DFT results

ZrTiZn<sub>4</sub>Al<sub>10</sub> (P-1, No. 2) by BEEF-vdW (remark: doubtful: it includes the strain energy of another functional's geometry) => ΔH<sub>mix</sub> relative to TiZn<sub>2</sub>Al<sub>5</sub> (C2/m) and ZrZn<sub>2</sub>Al<sub>5</sub> (C2/m) 6.070 meV/atom